Compound & Symmetry & Theory & Remark & Heat of formation [eV/atom] \\
\hline
TaWSe4 & P-6m2 & optB88-vdW & doubtful: it includes the strain energy of another functional's geometry & -0.67 \\